Calculated properties

B3LYP-D4/C-PCM predicts that the second transition state in the aqueous oxidation of the Si-Si bond of SiH3-SiH3 (a cluster model of silicon) by HO2⁻ (4 further explicit waters, etchant at 1 mol/L, multistep oxidation; at this point: Si-O forms, Si-Si breaks, O-O breaks and H transfer) has a Si–Si distance to the leaving group of 2.469 angstrom and an imaginary frequency magnitude of 548 cm^-1.
binary-encounter-Bethe (BEB) theory on G0W0 levels//ωB97X-D3(BJ) predicts that gaseous W(O)Me (name: methyloxotungsten) (remark: not checked against measurements) has a ⟨σ_ion v⟩ for Maxwellian electrons at kT_e = 2 eV of 5.4e-16 m³/s, a ⟨σ_ion v⟩ for Maxwellian electrons at kT_e = 3 eV of 3.5e-15 m³/s, a ⟨σ_ion v⟩ for Maxwellian electrons at kT_e = 5 eV of 1.9e-14 m³/s and a ⟨σ_ion v⟩ for Maxwellian electrons at kT_e = 10 eV of 8.4e-14 m³/s.
r2SCAN gives (La, W) co-doped monoclinic Hf0.5Zr0.5O2 (P21/c) with 6.25% La and 3.12% W on the cation sites (relaxed lattice parameters and positions (zero stress), one Zr15Hf14La2WO64 SQS, no configurational averaging) (remark: not checked against measurements) a tr(ε_∞)/3 of 4.75.
r2SCAN on HSE06 geometries gives Ag on Ge's site in rutile GeO2 (P42/mnm) (charge -1, spin 1, about D2h symmetry, nucleus: O with 3 Ge at 1.87 to 1.90 Å, 4.46 Å from the atom with the most spin, mean of 8 alike) (remark: in a test radical the isotropic part was over 25% off the all-electron value) a ¹⁷O isotropic hyperfine coupling constant of -1.41 MHz and a uniaxial hyperfine constant b of the oxygen-17 nucleus (A∥ = a + 2b) of -0.88 MHz.
LAK on r2SCAN geometries gives an O atom (bonded to 3 In; 2.88 Å from the defect) at an O vacancy (charge +2; the missing O was bonded to 4 In; nearest metals In at 2.2 Å, In at 2.6 Å, In at 2.7 Å, In at 2.8 Å and In at 3.6 Å) in amorphous In2O3 (remark: such values missed their lab check; a learned potential made the glass; includes a lasting rearrangement of the glass) a nuclear quadrupole coupling constant C_Q of ¹⁷O of 5.07 MHz.
rev-vdW-DF2 predicts that an ordered monolayer of the carboxylic acid C12H25NO2 (R-COOH → RCOO* + H*, R = 11-aminoundecyl, H* on a surface anion) on bare Cu2O(111) (remark: not checked against measurements; a non-stoichiometric surface may be more stable; a small difference, which magnifies errors; at one density or more, not every molecule is bonded to the surface; at one density or more, protons moved, so the layer isn't quite the equation's product; at one density or more, includes a rearrangement of the surface) has an energy change per molecule added on taking the packing density from 3.23 to 4.84 per nm² (negative if energy is released) of -1.9 eV.
r2SCAN+rVV10 + SOC gives an adsorbed fluorine atom on freestanding single-layer MoS2 (2H phase) under a biaxial tensile strain of 4% (remark: depends on the cell's size; such values missed their lab check) a (0/-1) CTL above the VBM of 0.90 eV, a (0/-1) CTL below the CBM of -0.03 eV and a defect level ε(0/-1) with respect to the vacuum level of -5.00 eV.
r2SCAN predicts that F hopping between interstitial positions in hexagonal Ti2AlN (P63/mmc, no. 194) (F adjacent to 3 Al and 1 Ti at the highest saddle for diffusion parallel to the (001) plane) has a nearest F–Al separation of 1.95 angstrom, a nearest F–Ti separation of 2.07 angstrom, a separation of the fluorine atom from the closest ideal F-neighboring aluminum lattice site of 1.68 angstrom and a site-to-site distance d for the F jump of 1.97 angstrom.
r2SCAN gives cubic TaC (tantalum carbide) (Fm-3m, no. 225) (tensile axis ∥ [110], all other σ_ij = 0) (remark: past the first instability in r2SCAN) a lateral strain ε_lat normal to the plane containing the load axis and [001] at 10% longitudinal tensile strain of -3.1 %, a lateral strain ε_lat normal to the plane containing the load axis and [001] at 12.5% longitudinal tensile strain of -3.7 %, a lateral strain ε_lat normal to the plane containing the load axis and [001] at 15% longitudinal tensile strain of -4.3 %, a lateral strain ε_lat normal to the plane containing the load axis and [001] at 17.5% longitudinal tensile strain of -4.8 %, a lateral strain ε_lat normal to the plane containing the load axis and [001] at 20% longitudinal tensile strain of -5.4 % and a lateral strain ε_lat normal to the plane containing the load axis and [001] at 22.5% longitudinal tensile strain of -6.1 %.
HSE06 on r2SCAN geometries gives an O atom (bonded to 2 In and 1 Ga; to 3 In and 1 Ga without the defect; 2.62 Å from the defect) at two interstitial H from a split H2 (charge 0; as one H on metal and a hydroxyl; the metals nearest to either H are In at 1.8 Å, In at 2.6 Å, In at 2.6 Å, In at 2.6 Å and In at 2.7 Å) in a-InGaZnO (In:Ga:Zn = 4:1:1) (remark: such values missed their lab check; a learned potential made the glass) a nuclear quadrupole coupling constant C_Q of ¹⁷O of 4.03 MHz.
r2SCAN + one-dimensional multiphonon theory with HSE06 coupling predicts that the H-C pair (H(i)–C(O)) in ordered Hf0.5Zr0.5O2 (Pc, no. 7) (at an O site coordinated by 2 Hf and 2 Zr (mean distance 2.19 Å), magnetic moment 1 μB in charge state -2 and 0 μB in charge state -3, metastable configuration in charge state -2) (remark: one charge is never the lowest (negative U); such values missed their lab check badly, and real capture can be far faster) has a direct multiphonon electron capture cross-section at 300 K, charge state -2 of 3.3e-23 cm².
LAK on r2SCAN geometries gives an O atom (bonded to 3 In; 3.84 Å from the defect) at interstitial H (charge -1; as H on metal; nearest metals In at 1.8 Å, In at 1.9 Å, In at 2.7 Å, In at 3.0 Å and Zn at 3.2 Å) in a-InGaZnO (In:Ga:Zn = 3:2:1) (remark: such values missed their lab check; a learned potential made the glass; usually not the lowest form at this charge) a nuclear quadrupole coupling constant C_Q of ¹⁷O of 5.50 MHz.